DFT results

BaCa5Ga2O2 (I4/mmm) | PBEsol (remark: doubtful: the cell and its end members may not have kept one structure) | enthalpy of mixing ΔH_mix from the Pm-3m end members Ca3GaO and Ba3GaO: 25.28 meV/atom